A Br atom (bonded to Hf; accepting an H bond from O; one of 4 alike) of intact adsorbed HfBr4 on amorphous SiO2 with 4.1 OH per nm² (coverage 0.69 per nm²) was studied in r²SCAN ΔSCF on r²SCAN+rVV10 geometries (remark: not checked against measurements; one small patch, and a learned potential made the glass; the surface is metastable, as it has a lower form), where its ΔBE(Br 3d5/2) vs. Br bonded to Hf in HfBr₄(g) equals -1.73 eV, its Br 3d5/2 BE shift, initial-state part (reference: Br bonded to Hf in gas-phase HfBr₄) equals -0.98 eV and its final-state effect on the Br 3d5/2 core-electron binding energy shift from Br bonded to Hf in gaseous HfBr₄ equals -0.75 eV.
A surface Zn atom (bonded to 4 O; 2.6 Å below the adsorbate-free surface's top heavy atom) beside intact adsorbed ZrCl4 on amorphous InGaZnO4 with 6.9 OH per nm² (coverage 0.86 per nm²) was studied in r²SCAN on r²SCAN+rVV10 geometries (remark: one small patch, and a learned potential made the glass; the surface is metastable, as it has a lower form; a bond of the surface opens), where its atoms-in-molecules (AIM) charge on Zn in the ground state equals 1.30 e and its Bader charge of Zn with the core hole (hole charge included) equals 1.89 e.